[DFT-LDA] SnGeSeTe in R3m: bulk modulus = 46 GPa